crystal  space group  case  functional  remark  result
triclinic Ag2S2O7  P-1  -  GGA-PBEsol  -  a 6.854 Å; b 6.923 Å; length of lattice vector c 6.978 Å
monoclinic In6GaTe6Se  Cm  neutral Te monovacancy (V_Te) (site 4 of 6), supercell of 42 atoms  r²SCAN  -  density of electronic states g(E) within roughly 0.4 eV on either side of the Fermi level 0.341 states/eV per atom
rhombohedral HfSn2S3Se3  R3  sheet, 1 ML  PET-MAD-S 1.6+D3(BJ) (machine-learned potential)  -  heat of formation -0.80 eV per atom
monoclinic Ag3LaGa2O6  C2/m  -  r²SCAN  -  heat of formation -1.65 eV per atom
monoclinic Sc2CuGa2  C2/m  -  PET-OMat-S (machine-learned potential)  without LO-TO splitting  highest Γ-point phonon frequency 247 cm-1
(100) monoclinic Sr5Ca2 surface  C2/c  9.1 Å thick film  SOGGA  -  work function 2.49 eV
trigonal TaSn2S3Se3  P3m1  Te-on-Se substitution (Te_Se) (site 1 of 3), on 1 of 12 sublattice sites  r²SCAN+rVV10+SOC  -  density of electronic states g(E) within roughly 0.4 eV on either side of the Fermi level 0.258 states/eV per atom
orthorhombic CaPtH4  Immm  -  GGA-PBEsol  -  bulk modulus K 50 GPa